DFT results

Task: estimate the HSE06 at r2SCAN's lattice result for C$_{\mathrm{Al}}$–C$_{\mathrm{Al}}$ in α-Al$_2$O$_3$ [R$\bar{3}$c] (charge -4, C1 symmetry, local vibrational mode: the 2nd highest of 5, shared by the defect's C and C) (remark: its lab check passed, but had no case like this).
Answer: harmonic wavenumber 1418 cm-1